First-principles data

formula; symmetry; system; method; calculated band gap [eV]; experiment
titanium rhodium silicide Ti2RhSi2; P4/mbm, #127; (1 0 0) slab, 6.1 Å thick layer; hybrid DFT (HSE06); 0.00; -
NbMoSi; Pnma; -; DFT (PBEsol); 0.00; -
O3 Si1 V1; -; (001)-oriented film, film thickness ~10 Å, plane indexed on the ordered lattice, S replacing the outermost O atoms; DFT (PBEsol); 0.00; -
CaBiBS4; C2/m; sheet, 2 layers; HISS+SOC; 3.03; -
AuSn2Bi; R-3m; -; DFT (PBEsol); 0.00; -
Br4 Cl1 Cs2 Ge1 I1; I4mm, #107; -; hybrid DFT (HSE06); 1.79; -
Sr7Ca3; P-1; -; hybrid DFT (HSE06); 0.00; -
cobalt silicide Co3Si; I4/mmm, #139; (1 0 0) slab, 3.5 Å thick layer; BLYP; 0.00; bulk Co3Si (phase not stated): band gap = 0 eV (metallic, no gap)